{"compound": "intermetallic Ca4Pt3Au", "space_group": "No. 123", "method": "r2SCAN", "computed band-gap energy [eV]": 0.00}